a-InGaZnO4 (cooling rate 3 K/ps), Ga atom (bonded to 5 O at 1.89 to 2.14 Å), pristine structure from quench run 1; LAK on r2SCAN geometries (remark: such values missed their lab check; a learned potential made the glass); C_Q(⁷¹Ga): 10.4 MHz